First-principles data

Task: estimate the PET-OMAD-S (machine-learned potential) result for CaAg₂Se₂ (P3̄m1).
Answer: atomic volume 22.2 Å3/atom